According to rSCAN, the (11-20) surface of Pb5STe4 [R-3m] (6.7 Å film) (remark: doubtful: it includes the strain energy of another functional's geometry) has a surface energy per unit area of 0.48 J/m².
According to HSEsol+SOC, SnHfO4 [Cmmm] has a calculated largest energy gap near the Fermi level of 4.017 eV and a calculated HOMO-LUMO energy gap ΔEHL of 4.017 eV.
According to PBEsol, magnesium at the silver position (Mg_Ag) (13-fold site) in InCuAg4 [P4/mmm] (1 in 16) (remark: doubtful) has an energy of substitution of -0.54 eV.
According to SevenNet-l3i5+D3(BJ) (machine-learned potential), Zr2TiO6 [P42/mnm] has a volume per atom of 12.2 Å^3/atom.
According to r²SCAN, the CuPt2Ti (110) surface [P4/mmm] (4.6 Å film) has an average nearest-neighbor distance of 2.560 Å, an extent of the slab's atomic coordinates along the surface normal of 2.474 Å and a minimum interatomic distance of 2.536 Å.
According to PET-OMat-S (machine-learned potential), FeCoNi6B4 [Amm2] has a bulk modulus B0 of 248 GPa.
At the HSE06 level, the wurtzite-derived Mg2SbN3 (100) surface (5.1 Å film) shows a calculated Eg^dir of 2.429 eV.
According to HSE06, a sheet of Hf4ZrS8Te2 has a cell length a of 3.730 Å, a unit-cell parameter b of 32.09 Å and an out-of-plane distance between the outermost atoms of 4.032 Å.
According to TM, lutetium at the palladium position (Lu_Pd) in L12 Cu3Pd (1 in 8) (remark: doubtful: it includes the strain energy of another functional's geometry) has an energy of substitution of 0.48 eV.
At the MS0 level, the PtHfSr (100) surface [P4/nmm] (9.3 Å film) shows a workfunction of 3.03 eV.
At the r²SCAN level, titanium at the vanadium position (Ti_V) (15-fold site) in hexagonal V5Si3 (1 in 20) (remark: doubtful) shows a cell length a of 7.097 Å, a c-axis length of 4.811 Å, an average bond length at the dopant site (15 nearest neighbors) of 2.895 Å and a volumetric strain based on volume per atom of 0.527 %.
According to r2SCAN+SOC, the Al2In3N4As (11-20) surface [R3m] (3.5 Å film) (remark: doubtful: it includes the strain energy of another functional's geometry) has a surface energy per unit area of 0.82 J/m².